- bixbyite In2O3 [Ia-3], Ti on In's site next to interstitial O, charge 0, spin 1/2, on the In site with 6 O at a mean 2.19 Å, about C1 symmetry, nucleus: In with 6 O at 2.12 to 2.27 Å, 2.64 Å from the atom with the most spin: HSE06 (remark: this charge is never the stable one; the sign means little, as η is near 1) NQCC of ¹¹⁵In 157 MHz, η 0.98
- IGZO (InGaZnO$_4$) [P2/m], gallium–oxygen divacancy, Ga and Zn ordered in rows, charge 0, spin 1/2, on the O site with 2 Ga and 2 Zn at a mean 1.99 Å, about C1 symmetry, nucleus: In with 6 O at 2.10 to 2.26 Å, 4.75 Å from the atom with the most spin: HSE06 NQCC of ¹¹⁵In 198 MHz, η 0.58, net spin within the atom's Voronoi cell 0.000 electrons